Within vdW-DF2, CdI2-type SiS2 (strained +4.5% in shear between [0001] and [11-20]) (remark: doubtful) is found to have a hole mass (harmonic mean over directions) of 1.124 m_e.